{"compound": "Br7Cs3Pd2", "space_group": "I4/mmm, no. 139", "method": "r²SCAN+rVV10", "mean electron mass [electron masses]": 1.30}
{"compound": "Ga4InNi", "space_group": "P2_1/m, no. 11", "method": "r2SCAN", "states at the Fermi level per eV per atom of its element (Ni 3d)": 0.32, "states at the Fermi level per eV per atom of its element (In 5s)": 0.11, "states at the Fermi level per eV per atom of its element (In 5p)": 0.21, "states at the Fermi level per eV per atom of its element (Ga 4s)": 0.081, "states at the Fermi level per eV per atom of its element (Ga 4p)": 0.21}